crystal	system	theory	remark	result
transformation of surface-bound Ta(NH2)Cl3 into surface-bound Ta(HCl)(NH)Cl2 on the nitrogen-terminated (10-11) face of epsilon-TaN	-	rev-vdW-DF2	this method puts whole depositions too far uphill	reaction energy for separately adsorbed reactants and products 1.17 eV
isolated neutral Zn–Y atom pair	lowest state found, impact parameter b = 0, vs. Ecm	scalar-relativistic CCSD(T)	not checked against measurements	r_min at 3 eV 2.040 Å; r_min at 30 eV 1.361 Å; r_min at 100 eV 1.059 Å; r_min at 300 eV 0.818 Å; r_min at 1000 eV 0.607 Å; r_min at 3000 eV 0.4246 Å
NH2/NH-terminated amorphous Si3N4 (4.3 NH2/nm², 4.3 NH/nm²)	(cyclopentadienyl)tris(dimethylamido)hafnium adsorbed on a full inhibitor layer of benzenethiol (bound by PhSH + NH2* → C6H5S* + NH3; 3.4 per nm²), at a gas pressure of 10 Pa, in a 1.16 nm² simulation cell	transition-state theory on rev-vdW-DF2//r2SCAN+rVV10	not checked against measurements; one patch of a glass that a learned potential made; the slab has a lower form; with estimated vibrations	lg θeq for molecular adsorption at 250 °C, with no reactions considered -9.7
reaction NH3* + O* → NH2* + OH* on Ni/Si-terminated NiSi(010) (axes b < a < c)	-	r2SCAN+rVV10//rev-vdW-DF2	not checked against measurements	reaction energy for separately adsorbed reactants and products 0.15 eV
single Cu adatom on the Mo(110) surface alloy with 25 at.% Ta in the outermost layer	-	DFT (PBEsol)	the same calculation in r2SCAN+rVV10 missed its lab check on metal adatoms; the added element's arrangement is assumed	E_ads (vs. isolated atom, negative = bound) -3.828 eV
(0001) face of ruthenium with 25% of its hcp hollows filled by oxygen in a 2×2 superstructure	surface O atom (bonded to 3 Ru, and to Al of the adsorbate; 0.1 Å above the adsorbate-free surface's top heavy atom) beside intact adsorbed AlMe2(OiPr), coverage = 0.99/nm2	RPBE ΔSCF on r2SCAN+rVV10 geometries	its lab check passed, but had no case like this	O 1s XPS peak position on a Fermi-referenced binding-energy scale calibrated with one measured line 530.65 eV
C2H5 adsorbed on Al/Ir-terminated IrAl(110)	in-plane cell area 1.02 nm²	r2SCAN+rVV10//rev-vdW-DF2	not checked against measurements	ΔEf per adsorbate at 1.0 nm^-2 vs. CH4(g) and H2(g), mean 1.11 eV; ΔEf per adsorbate at 2.0 nm^-2 vs. CH4(g) and H2(g), mean 1.08 eV; ΔEf per adsorbate at 2.9 nm^-2 vs. CH4(g) and H2(g), mean 1.07 eV; ΔEf per adsorbate at 3.9 nm^-2 vs. CH4(g) and H2(g), mean 1.09 eV; ΔEf per adsorbate at 4.9 nm^-2 vs. CH4(g) and H2(g), mean 1.08 eV; ΔEf per adsorbate at 5.9 nm^-2 vs. CH4(g) and H2(g), mean 1.10 eV
clean (-111)-oriented monoclinic HfO2 surface	surface Hf atom (bonded to 6 O, and to N of the adsorbate; 1.4 Å below the adsorbate-free surface's top heavy atom; one of 2 alike) beside intact adsorbed N2H4, coverage = 0.76/nm2	PBEsol ΔSCF on r2SCAN+rVV10 geometries	its lab check passed, but had no case like this; less sure for a transition metal in a compound	binding energy offset of the hafnium 4f7/2 photoemission peak from the substrate's own peak 0.07 eV